DFT results

Task: estimate the AM05 result for VMnPd$_6$ (space group P4/mmm) (pressure: 10 GPa).
Answer: density of states within about 0.2 eV of the Fermi level 0.629 states/eV per atom, spin polarisation near the Fermi level 37.05 % and largest spin moment on one atom 3.797 μB

Task: estimate the r2SCAN+rVV10 result for Zr$_2$IrPt$_3$Si$_4$ (space group P$\bar{4}$m2).
Answer: density of states within about 0.2 eV of the Fermi level 0.162 states/eV per atom

Task: estimate the optPBE-vdW result for Al$_3$Cu$_4$ (space group I4/mmm) (under uniaxial strain of +1% in the [001] direction, other dimensions fixed).
Answer: density of states within about 0.2 eV of the Fermi level 0.201 states/eV per atom

Q: What does vdW-DF-cx give for ZrTa$_3$C$_4$ (space group C2/m) (ε_[100] = +0.8%, uniaxial)?
A: The density of states within about 0.2 eV of the Fermi level is 0.299 states/eV per atom.

Q: What does r2SCAN meta-GGA give for Ga2AlN2As (space group P3m1) (on the lattice of Ga2AlN2P)?
A: The density of states within about 0.2 eV of the Fermi level is 0.128 states/eV per atom.

Task: estimate the DFT (PBEsol) result for VNiGe (space group P$\bar{6}$m2) ([0001], [1$\bar{1}$00] shear strain component = +4.5%).
Answer: density of states within about 0.2 eV of the Fermi level 1.063 states/eV per atom, mean Fermi velocity 1.831 10⁵ m/s, energy relative to the unstrained cell 6.577 meV/atom and shear stress 3.728 GPa

Q: What does DFT (PBEsol) give for Ba2Pd4AuP3 (space group P-4m2)?
A: The density of states within about 0.2 eV of the Fermi level is 0.481 states/eV per atom.

Q: What does rSCAN give for Nb$_3$Se$_2$Te$_4$ (space group P$\bar{6}$m2)?
A: The density of states within about 0.2 eV of the Fermi level is 1.002 states/eV per atom.

Q: What does revTPSS give for Ni$_3$Al$_2$ (space group P4/mbm) (pressure: 6 GPa)?
A: The density of states within about 0.2 eV of the Fermi level is 0.539 states/eV per atom.

Q: What does r2SCAN meta-GGA give for Ni$_2$CuSn$_4$ (space group R$\bar{3}$m) (using the Ni$_2$AuSn$_4$ cell parameters)?
A: The density of states within about 0.2 eV of the Fermi level is 0.371 states/eV per atom.

Task: estimate the SCAN result for ZnIn$_2$ (space group Fm$\bar{3}$m).
Answer: density of states within about 0.2 eV of the Fermi level 0.345 states/eV per atom

Task: estimate the DFT-LDA result for Ta2GaC MAX phase (space group P63/mmc) (+1% biaxial strain in the (0001) plane).
Answer: density of states within about 0.2 eV of the Fermi level 0.411 states/eV per atom

Q: What does r2SCAN meta-GGA give for a freestanding sheet of ReMoTe$_4$?
A: The density of states within about 0.2 eV of the Fermi level is 0.315 states/eV per atom.

Task: estimate the DFT (PBEsol) result for Ni$_5$Ge (space group C2/m) (+2% equibiaxial strain in (100), other strain components zero).
Answer: density of states within about 0.2 eV of the Fermi level 1.365 states/eV per atom, spin polarisation near the Fermi level -25.61 %, largest spin moment on one atom 0.188 μB, energy relative to the unstrained cell 12.63 meV/atom and mean in-plane stress, positive in tension 8.949 GPa

Task: estimate the DFT (PBEsol) result for MnFeZn4 (space group Immm) (+2.25% shear strain between [100] and [001]).
Answer: density of states within about 0.2 eV of the Fermi level 0.559 states/eV per atom, spin polarisation near the Fermi level -43.07 %, largest spin moment on one atom 3.175 μB, energy relative to the unstrained cell 1.324 meV/atom and shear stress 1.417 GPa

Task: estimate the r2SCAN+SOC result for Ta$_8$Ge (space group I4/mmm).
Answer: density of states within about 0.2 eV of the Fermi level 0.835 states/eV per atom